DFT results

amorphous In-Ga-Zn-O (In:Ga:Zn = 10:1:1), In atom (bonded to 5 O at 2.13 to 2.30 Å), defect-free, melt-quenched sample 6 by r2SCAN with semicore states (remark: such values missed their lab check, which had only other elements; a learned potential made the glass) -> quadrupole coupling constant C_Q of ¹¹⁵In 219 MHz